## In2Al2AsSb3 (Fmm2)
DFT (PBEsol) results
minimum optical phonon frequency ω_min at the Γ point (imaginary modes negative): 50.91 cm^-1

## Y5SiSe4 (I4/m)
DFT (PBEsol) results
minimum optical phonon frequency ω_min at the Γ point (imaginary modes negative): 81.55 cm^-1